Simulation summary

Zr diffusion along the coincidence interface of Cu(111) with β-Si3N4(0001), matched at 9:1 surface cells, rotated by 0°, Si3N4 strained by -0.3% and -0.3% / DFT (PBEsol) (remark: the same calculation in r2SCAN missed its lab check; an idealized interface; may depend on the cell's width) / segregation energy from its most stable site in bulk Cu (negative if bound): -1.54 eV
Mn diffusion along the Σ9 (111)/(-1-15)[1-10] asymmetric tilt grain boundary in fcc Cu / RPBE (remark: the same calculation in r2SCAN missed its lab check; metastable, as the host can rebuild around the defect) / segregation energy from its most stable site in bulk Cu (negative if bound): -0.17 eV
Ru diffusion along the coincidence interface of Cu(111) with Ti-terminated TiN(111), matched at 4:3 surface cells, rotated by 30°, TiN strained by -2.4% and -2.4% / RPBE (remark: the same calculation in r2SCAN missed its lab check; an idealized interface; may depend on the cell's width) / segregation energy from its most stable site in bulk Cu (negative if bound): -0.90 eV
S diffusion along the coincidence interface of Cu(111) with two sheets of graphene, 12:13 coincidence cell, 16.1° rotation, graphene strained -1.5% and -1.5% / r²SCAN+rVV10 (remark: the same calculation in r2SCAN missed its lab check; an idealized interface) / segregation energy from its most stable site in bulk Cu (negative if bound): -1.52 eV